First-principles data

H3PO4-assisted aqueous reaction of H2O with the ring cluster Si(NH2)2NH(SiH2NH)2 (a model of silicon nitride) that breaks the Si–N bond of Si(NH2)2-NH, 3 further explicit waters, etchant at 1 mol/L, associative path by r²SCAN-D4/SMD//B3LYP-D4 (remark: this method missed its lab check; in ωB97M-V/SMD it lies below a neighboring minimum, so is no barrier from that side) → free energy of the second transition state (2 hydrogen transfers) with respect to the isolated reactants at 25 °C -7.5 kJ/mol
loss of H⁻ from RuH2F on gas-phase electron attachment to leave neutral RuHF by ωB97M-V//ωB97X-D3(BJ) (remark: not checked against measurements; a species has a lower, rearranged form; a ground state's spin is unsure) → 0 K thermochemical limit for the reaction 1.69 eV
o-HfO2 in Pca21, Mn_i migration, path: the lowest for long-range travel along one line, charge +3 by HSE06 (remark: depends on the cell's size; not checked against measurements) → E_mig 2.49 eV, migration volume ΔVm = ∂Em/∂P 5.3 Å3
a-InGaZnO (In:Ga:Zn = 4:1:1), O atom (neighbours Ga at 1.96 Å (which has 4 O), Zn at 2.01 Å (4 O), In at 2.05 Å (4 O); 1.81 Å from the defect) at an O vacancy (charge +2; the missing O was bonded to 3 In and 1 Ga; nearest metals Ga at 1.6 Å, In at 2.1 Å, In at 2.5 Å, In at 2.8 Å and In at 3.3 Å), 1 eV broadening, energy scale calibrated to ZnO's measured peak by r²SCAN with half a core hole (remark: such values missed their lab check; a learned potential made the glass) → O K-edge absorption onset at a cross section of 0.25 Mb 531.15 eV, O K-edge XAS centroid (528–548 eV) 538.68 eV, energy of the 1st of 4 peaks in the oxygen K-edge X-ray absorption spectrum 534.8 eV, hν at the 2nd of 4 O K-edge absorption maxima 538.4 eV, O K-edge absorption peak energy (3rd of 4 peaks) 542.2 eV, photon energy of the 4th of 4 absorption maxima at the oxygen K edge 545.9 eV
loss of O⁻ from TaO2(OH) on gas-phase electron attachment to leave neutral TaO(OH) by r²SCAN-D4//ωB97X-D3(BJ) (remark: not checked against measurements) → 0 K thermochemical limit for the reaction 5.34 eV
diamond (C), zinc interstitial defect (Zn_i), charge +2 by r²SCAN + T-matrix (remark: not checked against measurements) → frequency of resonant phonon scattering 4.4 THz
non-crystalline SiO2, reaction Si-O + HCl → Si-Cl + H-O of one molecule with one Si-O bond, at one 1.63 Å bond picked for a low transition state, with the attacked Si bonded to 4 O, and the leaving O to 2 Si at an angle of 122° to the bond by rev-vdW-DF2 on r²SCAN+rVV10 geometries (remark: barely checked against measurements; a learned potential made the glass; probably about 0.2 eV too low, to judge by coupled cluster on molecules; the highest of 2 saddles) → transition-state energy relative to the gas-phase molecule and pristine glass 0.71 eV, ETS − E(lowest state of the molecule beside the bond) 1.16 eV
amorphous In-Zn oxide (In:Zn = 1:5), In atom (with a share of the trapped electrons; neighbours O at 2.09, 2.22, 2.23 and 2.31 Å; nearest metal In at 2.80 Å; 2.11 Å from the defect) at an O vacancy holding one H (charge -1; as H on metal; the missing O was bonded to 3 In; nearest metals In at 2.1 Å, In at 2.1 Å, In at 2.3 Å, In at 3.5 Å and Zn at 3.5 Å) by r²SCAN ΔSCF (remark: not checked against measurements; a learned potential made the glass; it may ionize in a larger cell; metals trap two of the electrons, and in HSE06 such forms are almost never as stable as charge +1; without the cell's charged background, about 0.2 eV higher per unit of positive charge) → In 3d core-level binding energy shift relative to the In average in the defect-free film -0.53 eV
gas-phase reaction Fe(PF3)3 → Fe(PF3)2 + PF3 by ωB97M-V//PBE0-D3(BJ) (remark: this method missed its lab check) → BDE at 298 K 143.9 kJ/mol, Gibbs energy change on reaction at 298 K and 1 bar 89 kJ/mol, Gibbs energy change on reaction at 500 K and 1 bar 50 kJ/mol, Gibbs energy change on reaction at 700 K and 1 bar 11 kJ/mol
a-InGaZnO4 (low density, 4.75 g/cc), Ga atom (bonded to 4 O; 3.72 Å from the defect) at interstitial H (charge +1; as a hydroxyl; nearest metals Ga at 2.4 Å, In at 2.7 Å, Ga at 3.3 Å, Zn at 3.5 Å and Ga at 3.7 Å) by LAK on r²SCAN geometries (remark: such values missed their lab check; a learned potential made the glass) → C_Q(⁷¹Ga) -22.3 MHz
the aqueous cleavage of the Si-N bond of Si(OSi(OH)3)(OH)2-NHSiH3 (a cluster model of nitride with silica on it) by HF2⁻, 3 further explicit waters, etchant at 1 mol/L, an alternative to the lowest path found, associative path by ωB97M-V/SMD//B3LYP-D4 (remark: this method missed its lab check; ωB97M-V's Si-N barriers are far below those from measured etch rates) → maximum Gibbs energy rise from the reactants or any minimum to a later transition state at 25 °C 42.8 kJ/mol
atomic O adsorbed on fluorinated rutile GeO2(110), with 5.6 terminal F and 5.6 bridging F per nm², coverage 0.93 per nm² by HSE06-D3//r²SCAN+rVV10 (remark: not checked against measurements; depends on the slab's thickness) → ΔE_ads (negative means binding) -0.33 eV, E(adsorbate/surface) − E(surface) − ½E(O2) 2.38 eV
otherwise H-passivated Si(001)-2×1 surface with rebonded SB steps, reaction SiH3Cl(g) → SiH2Cl* + H* (dissociative adsorption) at two neighbouring rebonded atoms at a step's foot (bare Si and bare Si), 4.73 nm² cell by r²SCAN+rVV10 (remark: this method missed its lab check on barriers; a barrierless path may exist) → surface reaction barrier from the adsorbed reactant, E_act 0.05 eV, transition-state energy relative to the separated reactants -0.26 eV, energy barrier of the reverse step 2.31 eV, overall kinetic barrier (largest cumulative energy climb between any state and a later one) 0.05 eV
gas-phase dissociative ionization e⁻ + TiCpH2 → TiH2⁺ (rearranged) + Cp + 2 e⁻ by PBE0-D3(BJ)//ωB97X-D3(BJ) (remark: not checked against measurements) → 0 K thermochemical limit for the reaction 10.89 eV
Al-doped orthorhombic Pbcn HfO2 with 12.5% of cation sites doped and charge-compensating O vacancies on 3.12% of O sites, stress-free, one quasi-random Hf28Al4O62 cell by PBEsol (remark: not checked against measurements; a more distorted form of the stress-free polar phase is lower) → energy relative to the polar orthorhombic Pca2_1 phase 17.0 meV per formula unit
W(110) with 8.0 F per nm² on its terrace, etch step *WF3 + *F → WF4(g) (the W is an adatom, and takes F from the terrace), 1.13 nm² cell by r²SCAN+rVV10 (remark: not checked against measurements; a structure isn't fully relaxed) → reaction energy with the separated products as the final state 4.94 eV, E_des of the gaseous product 4.80 eV
gas-phase formation of SiHCl(CH3)2 and CH4 from SiH(CH3)3 and HCl by protonolysis by ωB97X-D3(BJ) → Si–C interatomic distance for the bond that reacts in the first reactant 1.87 Å, Mayer bond order in reactant 1 of the Si–C bond involved in the reaction 1.11, Si Hirshfeld charge (first reactant) 0.36 e, reacting H-Cl bond distance in reactant 2 1.28 Å, BO_Mayer(H–Cl) of the reacting bond in reactant 2 0.99
amorphous Si3N4 bearing 4.3 fluorine atoms and 4.3 NH groups per square nanometer, tricarbonyl(trimethylenemethane)ruthenium adsorbed, 1.16 nm² cell by rev-vdW-DF2//r²SCAN+rVV10 (remark: not checked against measurements; one patch of a glass that a learned potential made; the slab has a lower form) → E_ads of the molecule (negative = bound) -0.59 eV
the gas-phase dissociative electron attachment e⁻ + GaH2(OH) → GaH(OH)⁻ + H by B2GP-PLYP-D3(BJ)//ωB97X-D3(BJ) (remark: not checked against measurements) → 0 K thermochemical limit for the reaction 1.95 eV
CaGa2Al2 in I4/mmm, r2SCAN structure by PBEsol → Sharvin conductance per unit area through the (001) plane 0.297 ×10¹⁵ S/m², Sharvin conductance per unit area through the (100) plane 0.500 ×10¹⁵ S/m², Sharvin conductance per unit area through the (110) plane 0.506 ×10¹⁵ S/m², Sharvin conductance per unit area through the (101) plane 0.473 ×10¹⁵ S/m², Sharvin conductance per unit area through the (111) plane 0.494 ×10¹⁵ S/m²
first transition state in the aqueous cleavage of the Si-N bond of Si(NHSiH3)2(NH2)-NH2 (a cluster model of silicon nitride) by water (helped by H2PO4⁻), 3 further explicit waters, etchant at 1 mol/L, associative path; at this point: Si-O forms by B3LYP-D4/C-PCM → Si–N(leaving group) distance 1.870 Å, imaginary frequency magnitude 74 cm-1, internuclear distance of the nascent Si–O bond 2.188 Å, angle between the incoming and leaving groups at the reaction center 79 deg
reaction N2H4* → 2 NH2* on Mo(110) precovered with 1.7 PhEt per nm², 1.75 nm² cell, PhEt: ethylbenzene by RPBE//rev-vdW-DF2 (remark: not checked against measurements; the search may have missed a lower arrangement of the layer) → energy change of the surface reaction, each species adsorbed on its own -2.67 eV
O3/α-Al2O3(0001) adsorption system, fluorinated surface with 15.3 bridging fluorine atoms/nm², coverage 0.73 per nm², intact by r²SCAN+rVV10 → net Bader charge of the adsorbate 0.00 e, vacuum energy level shift on adsorption 0.01 eV
[Ni(C2H6O2)(H2O)4]²⁺(aq), octahedral, triplet, ligand bound by 2 alcohol OH, protonated at coordinated alcohol O ×2; ligand, in any protonation state: ethylene glycol by ωB97M-V/SMD//B3LYP-D4 with 12 explicit outer waters → total IAO charge of the explicit outer hydration shell 0.53 e
the reaction SiBr3N(CH3)2* → SiBr2N(CH3)2* + Br* on Si-terminated hexagonal MoSi2(10-11) by RPBE//rev-vdW-DF2 (remark: the saddle is mainly another motion than the bond's breaking) → apparent activation barrier, referenced to the gas-phase reactant 1.31 eV
Ta in Im-3m, freestanding 3.98 nm thick membrane with (110) surface orientation, made, 17 atomic layers by PBEsol on rescaled r²SCAN geometries (remark: this method missed its lab check on elements' work functions) → WF 4.83 eV
a-InGaZnO (In:Ga:Zn = 2:2:1), In atom (bonded to 5 O; 2.48 Å from the defect) at interstitial H (charge -1; as a hydroxyl; nearest metals In at 2.5 Å, Zn at 2.5 Å, In at 2.9 Å, Zn at 3.0 Å and In at 3.2 Å) by r2SCAN (remark: not checked against measurements; a learned potential made the glass; metals trap two of the electrons, and in HSE06 such forms are almost never as stable as charge +1; includes a lasting rearrangement of the glass; without the cell's charged background, about 0.2 eV higher per unit of positive charge; with the core hole its sign may differ) → initial-state contribution to the In 1s binding energy shift from the average over In atoms in the defect-free film 0.35 eV, In 1s BE shift (initial state only, same atom, defective minus pristine) -0.05 eV
wurtzite AlN co-doped with Ga (16.7% of cation sites) and Gd (16.7% of cation sites), stress-free, one quasi-random Al32Ga8Gd8N48 cell by r²SCAN+rVV10 → effective coordination number around N 3.6, average bond distance of N to its bonded neighbors 1.934 Å
the reaction RhO(CH2CHCHCH2)* → RhO* + CH2CHCHCH2* on Rh(111) by RPBE//rev-vdW-DF2 (remark: this method puts whole depositions too far uphill) → energy change of the surface reaction, each species adsorbed on its own 0.32 eV
amorphous In-Ga-Zn oxide (In:Ga:Zn = 1:4:1), O atom (bonded to 1 In and 2 Ga; 3.38 Å from the defect) at interstitial H (charge -1; as H on metal; nearest metals Ga at 1.6 Å, Ga at 2.2 Å, Ga at 3.2 Å, Ga at 3.3 Å and In at 3.4 Å) by r2SCAN (remark: such values missed their lab check; a learned potential made the glass; usually not the lowest form at this charge; includes a lasting rearrangement of the glass) → electric quadrupole coupling constant C_Q of the O-17 nucleus 5.48 MHz, EFG asymmetry parameter η 0.79
Zr-substituted rutile TiO2 (6 Zr_Ti per 8-f.u. cell), one quasi-random cell, stress-free, space group Cm, the ideal rutile cell's axes a ≤ b by LDA (remark: not checked against measurements; the cell is polar, so this may be a frozen ferroelectric's response; undoped rutile TiO2 comes out much too soft; includes local shifts around the defects) → ionic polarisation using formal charges 6.9 μC/cm²
bare Ru(0001) vs. hydroxylated monoclinic ZrO2(-111) (4.5 bridging OH nm⁻²), initial uptake of bis(ethylcyclopentadienyl)ruthenium after the inhibitor butanal (100 Pa; a layer with a one-molecule gap in each cell wherever it stays), precursor at 10 Pa by transition-state theory on optB88-vdW//r²SCAN+rVV10 (no better than guessing on published processes) (remark: r2SCAN+rVV10 missed its lab check on sticking probabilities; first steps on ideal surfaces, not a film's selectivity; this approach missed its lab check on selectivity; uptake on Ru(0001) may be too high; uptake on ZrO2 is rough) → log10 of the uptake selectivity for Ru(0001) over ZrO2 (ratio of rates) at 150 °C 12.7, log10 of the uptake selectivity for Ru(0001) over ZrO2 (ratio of rates) at 250 °C 11.3, log10 of the uptake selectivity for Ru(0001) over ZrO2 (ratio of rates) at 350 °C 10.1